DFT results

crystal; theory; N-C bond length in the transition state (breaking bond) [Å]; modulus of the imaginary harmonic frequency of the transition structure on a rigid slab [cm⁻¹]; net Bader charge of the adsorbate at the transition state [e]; ZPVE correction to the forward barrier height [eV]
CH3N(CH3)CH2CHN(CH3)CH3* → CH3N(CH3)CH2CH* + N(CH3)2* on the Ni/Si-terminated NiSi(010) surface (b < a < c); rev-vdW-DF2; 2.21; 299; -1.23; -0.12